DFT results

ordered Ni₃Ga₀.₅Al₀.₅ (P4/mmm, no. 123), (001) plane strained biaxially by +1% / PET-OMat-S (machine-learned potential) / volume 11.4 Å³ per atom
MgO (F-43m) / SevenNet-0 (machine-learned potential) / shear modulus (Hill average) 45.46 GPa / Young's modulus (Hill average) 120.0 GPa / elastic constant C11 140.3 GPa / elastic constant C12 96.12 GPa / elastic constant C44 73.37 GPa; vs lab value: MgO (Fm-3m): shear modulus 130 GPa, Young's modulus 332 GPa (Kodak Irtran 5)
InAlSb2 (P3m1), +1% biaxial strain in the (0001) plane / HSE / calculated band gap 0.96 eV
Ti₅Nb₂NiSi₈ (Pm, no. 6), (001) plane strained biaxially by -1% / PET-OMat-S (machine-learned potential) / energy relative to the unstrained cell 2.295 meV/atom / mean in-plane stress, positive in tension -1.857 GPa